{"compound": "Na2CN2 (disodium cyanamide)", "space_group": "C2/m, #12", "method": "r2SCAN meta-GGA", "vibrational free energy (50 K) [meV/atom]": 85, "vibrational free energy (100 K) [meV/atom]": 84, "vibrational free energy (200 K) [meV/atom]": 73, "vibrational free energy (298 K) [meV/atom]": 55, "vibrational free energy (600 K) [meV/atom]": -35, "vibrational free energy (1000 K) [meV/atom]": -207}